DFT results

diamond(111), with one H on each top C atom, band of the bend of CH bonded to three C (mixed with the motion of the slab's own bonds; 8 modes per cell) at the reacting site before the step C-H* + SiMe3(NMe2) → C-SiMe3* + HNMe2, 0.9 nm² cell | rev-vdW-DF2 | intensity-weighted band centre (harmonic) 1223 cm-1